Simulation summary

low-cristobalite SiO₂(101) (single-silanol coverage: 4.9 nm⁻²), band of the O-H stretch of weakly hydrogen-bonded OH bonded to Si (the lower in wavenumber of 2 such; one mode per cell) at the reacting site before the step O-H* + GaMe3 → O-GaMe2* + CH4, slab model with a cell area of 1.6 nm²
functional: r2SCAN+rVV10
mean bond length ⟨r⟩ of the stretching bonds: 0.968 Å
longitudinal Cartesian force constant between the bonded atoms: 47.1 eV/Å²
hydrogen-bonded H···O separation: 2.30 Å